Calculated properties

Ag₂MgSiS₄ (I4̄2m) | PBEsol | atomic volume 21.1 Å^3/atom
NbS2 (R-3m) | r2SCAN+D3(BJ) | electronic density of states near the Fermi level (within about 0.4 eV) 0.512 states/eV per atom
SnPbTi2O6 (I4mm) | QSGW | computed VBM–CBM gap 3.50 eV
ordered Ba₀.₅Ca₀.₅IrN (P4̄m2), neutral point defect Ca(Ir), 24-atom cell | r2SCAN | electronic density of states near the Fermi level (within about 0.4 eV) 0.350 states/eV per atom
(110)-oriented Pb₃Li₈ surface (C2/m), 8.1 Å film | HSE06 (remark: doubtful: it includes the strain energy of another functional's geometry) | γ_surf 0.83 J m-2
Mo₂NbSe₆, neutral point defect Vac(Se) (next to 1 Mo and 2 Nb) in a sheet, 27-atom cell | r2SCAN (remark: doubtful) | electron work function 5.49 eV
(110)-oriented SnNiRh₂ surface (Fm3̄m), 8.6 Å film | PET-OMat-S (machine-learned potential) | γ_surf 1.42 J m-2
Ga₆PAs₅ (P4̄m2), neutral point defect Vac(Ga) (site 1 of 3), 24-atom cell | PBEsol | mean outward relaxation of the nearest neighbours around the defect -0.234 Å | largest atomic shift in the host crystal 0.247 Å
Fe13In2Ga (Amm2) | PBEsol | formation energy per atom 0.08 eV per atom
β-tellurium trioxide, point defect Ir(Te), 1 in 8 | mBJ | total magnetization of the cell 3 μB | largest atomic spin magnetic moment 1.590 μB
Cu₂ScSi (Cmcm), point defect As(Si), 1 in 8 | PBEsol | electronic density of states near the Fermi level (within about 0.4 eV) 0.398 states/eV per atom
V5Mo3 (P4/mmm), (110) surface, 8.5 Å film | HISS (remark: doubtful: it includes the strain energy of another functional's geometry) | γ_surf 2.92 J m-2